Task: estimate the HSE result for Bi7O6F9 (Aem2).
Answer: computed band gap 4.19 eV